DFT results

We ran DFT (r2SCAN) on tetragonal Ag<sub>7</sub>InAl<sub>8</sub>S<sub>16</sub> in I-4 and found that its net magnetic moment μ is 0.00 μB per atom.
We ran DFT (r2SCAN) on hexagonal BaPt<sub>3</sub>Au<sub>2</sub>(10-10) surface in P6/mmm and found that its γ<sub>surf</sub> is 1.25 J/m².